Computed values

r2SCAN+rVV10 gives neutral sulfur on the selenium site (next to 2 Nb and 1 Pd) in PdNb₂S₂Se₄ in C2/m, monoclinic (27 atoms per supercell) a mean radial shift ⟨Δr⟩ of the defect's first neighbours (negative if inward) of -0.015 angstrom and a maximum change in position of a host atom of 0.045 angstrom.

r²SCAN predicts that a neutral aluminum vacancy defect (site 5 of 6) in ordered AlP₀.₈₇₅As₀.₁₂₅ in Amm2, orthorhombic (32 atoms per supercell) (remark: doubtful: the cell, or its vacuum, may be too small for this result) has a mean radial shift ⟨Δr⟩ of the defect's first neighbours (negative if inward) of 0.397 angstrom and a maximum change in position of a host atom of 0.847 angstrom.

r²SCAN predicts that a neutral copper vacancy defect in TiCu₂Ge in P4/mmm, tetragonal (32 atoms per supercell) has a mean radial shift ⟨Δr⟩ of the defect's first neighbours (negative if inward) of -0.015 angstrom and a maximum change in position of a host atom of 0.065 angstrom.

r²SCAN predicts that a neutral titanium vacancy defect (site 2 of 2) in Ti₄C₂AsSe in P6̄m2, hexagonal (32 atoms per supercell) has a mean radial shift ⟨Δr⟩ of the defect's first neighbours (negative if inward) of 0.124 angstrom and a maximum change in position of a host atom of 0.126 angstrom.

HSE06 gives a neutral rubidium vacancy defect (site 3 of 3) in Rb₃BiF₆ in R3, rhombohedral (30 atoms per supercell) a mean radial shift ⟨Δr⟩ of the defect's first neighbours (negative if inward) of 0.425 angstrom and a maximum change in position of a host atom of 0.974 angstrom.

r²SCAN gives a neutral Cu vacancy in Nb2CuSn in P4/mmm (32-atom cell) a mean radial shift ⟨Δr⟩ of the defect's first neighbours (negative if inward) of -0.010 angstrom and a maximum change in position of a host atom of 0.047 angstrom.

r²SCAN gives a neutral Bi-on-Ta antisite in BiTaO4 in Pnc2 (24-atom cell) a mean radial shift ⟨Δr⟩ of the defect's first neighbours (negative if inward) of 0.136 angstrom and a maximum change in position of a host atom of 0.164 angstrom.

r²SCAN gives a neutral tantalum vacancy defect (site 1 of 3) in Ta₅NbW₆ in Immm, orthorhombic (24 atoms per supercell) a mean radial shift ⟨Δr⟩ of the defect's first neighbours (negative if inward) of -0.060 angstrom and a maximum change in position of a host atom of 0.065 angstrom.

r²SCAN predicts that neutral aluminum on the germanium site in Sr₂Au₄Al₃Ge in P4̄m2, tetragonal (40 atoms per supercell) has a mean radial shift ⟨Δr⟩ of the defect's first neighbours (negative if inward) of -0.042 angstrom and a maximum change in position of a host atom of 0.062 angstrom.

r²SCAN gives a neutral Rh-on-Pt antisite in W3Mo3RhPt in P-4m2 (32-atom cell) a mean radial shift ⟨Δr⟩ of the defect's first neighbours (negative if inward) of -0.011 angstrom and a maximum change in position of a host atom of 0.013 angstrom.

HSE06 gives a neutral S vacancy (next to 4 Zn) in CdZn2S2Se in P63mc (48-atom cell) a mean radial shift ⟨Δr⟩ of the defect's first neighbours (negative if inward) of -0.065 angstrom and a maximum change in position of a host atom of 0.654 angstrom.

r²SCAN predicts that a neutral Cu vacancy in CaScCuS2Te in Cmcm (36-atom cell) has a mean radial shift ⟨Δr⟩ of the defect's first neighbours (negative if inward) of -0.035 angstrom and a maximum change in position of a host atom of 0.074 angstrom.

r²SCAN predicts that neutral titanium on the antimony site in Ti₅TaSb₂ in P4̄m2, tetragonal (32 atoms per supercell) has a mean radial shift ⟨Δr⟩ of the defect's first neighbours (negative if inward) of -0.067 angstrom and a maximum change in position of a host atom of 0.087 angstrom.

r²SCAN gives a neutral palladium vacancy defect (site 2 of 4) in MgHf₂Pd₉ in P4/mmm, tetragonal (24 atoms per supercell) a mean radial shift ⟨Δr⟩ of the defect's first neighbours (negative if inward) of -0.025 angstrom and a maximum change in position of a host atom of 0.064 angstrom.

HSE06 gives a neutral fluorine vacancy defect in Rb₂CaZnF₆ in Fm3̄m, cubic (40 atoms per supercell) a mean radial shift ⟨Δr⟩ of the defect's first neighbours (negative if inward) of -0.052 angstrom and a maximum change in position of a host atom of 0.169 angstrom.

r²SCAN gives a neutral barium vacancy defect (19-fold site) in Ba₂PdAuAl₄ in Amm2, orthorhombic (32 atoms per supercell) a mean radial shift ⟨Δr⟩ of the defect's first neighbours (negative if inward) of -0.046 angstrom and a maximum change in position of a host atom of 0.372 angstrom.